Formula	Symmetry	Method	Result
BGa2Mg3Ru3	P-62m	r²SCAN	mean Bader charge on magnesium atoms 1.61 e; mean Bader charge on ruthenium atoms -0.99 e; mean Bader charge on gallium atoms -0.68 e; mean Bader charge on boron atoms -0.48 e
Rh2Zn2Ge	P4/mbm	r²SCAN	mean Bader charge on rhodium atoms -0.61 e; mean Bader charge on zinc atoms 0.43 e; mean Bader charge on germanium atoms 0.36 e